First-principles data

## Cr5V4Nb (P4/mmm, no. 123)
r²SCAN results
volume: 13.3 Å³/atom